DFT results

* tetragonal AuCl$_3$Rb in P4$_2$/mnm, tetragonal: r²SCAN+rVV10 density 4.62 g/cm³, energy above competing phases 6 meV/atom, cohesive energy 2.97 eV/atom
* rhombohedral Cl$_6$CrLiMn in R3, rhombohedral: r2SCAN largest atomic moment 4.39 μB, magnetisation 0.12 T, lead of parallel spins over the best other order -13.8 meV per magnetic atom
* hexagonal KS$_2$Sc in P6$_3$/mmc, hexagonal: r²SCAN+rVV10 magnetic moment 0.00 μB per atom
* cubic LiNaS in F$\bar{4}$3m, cubic: r²SCANh magnetic moment 0.00 μB per atom
* orthorhombic Fe$_2$GaO$_4$ in Imma, orthorhombic: r²SCAN+U spin polarisation of a current along its best direction 0.0 %, largest altermagnetic splitting 0.00 eV, mean altermagnetic splitting 0.000 eV, lead of the best altermagnetic order over the best other -10.5 meV per magnetic atom
* yellow-phase caesium tin iodide in Pnma, orthorhombic: HSE06 calculated band gap 2.68 eV
* Ca2CuOsO6 in P21/c: r2SCAN calculated band gap 0.00 eV
* tetragonal As$_2$CuKTi in I$\bar{4}$m2, tetragonal: r²SCAN+rVV10 formation energy -0.74 eV per atom
* BeSO4 in I-4: HSE06 formation energy -1.92 eV per atom; vs measured: formation enthalpy = -286 kcal/mol (298 K)
* monoclinic F$_{10}$NaSb$_3$ in Cm, monoclinic: r²SCAN+D3 density 4.23 g/cm³, energy above competing phases 56 meV/atom; vs measured: F10NaSb3 (P63): density = 4.23 g/cm³ (measured density)
* rhombohedral O$_3$ScW in R3c, rhombohedral: r²SCAN+U formation energy -2.72 eV per atom
* triclinic Cl$_6$Mo$_3$Te$_6$W$_2$ in P1, triclinic: r²SCAN+rVV10 magnetic moment 0.00 μB per atom
* monoclinic BNa$_3$P$_2$ in C2/c, monoclinic: r²SCAN+rVV10 density 1.76 g/cm³, energy above competing phases 48 meV/atom, cohesive energy 3.23 eV/atom; vs measured: BNa3P2 (monoclinic, P21/c): density = 1.696 g/cm³ (single crystal, X-ray density)
* ZrNCl3 in Immm: PBE formation energy -1.30 eV per atom
* Ni2HfTe3 in P21/m: r²SCAN+rVV10 (remark: the magnetic order is undecided) magnetic moment 0.13 μB per atom
* monoclinic LiO$_4$YZr in P2/c, monoclinic: the RPA on formation and cohesion (on PBEsol's orbitals) cohesive energy by the RPA 6.40 eV per atom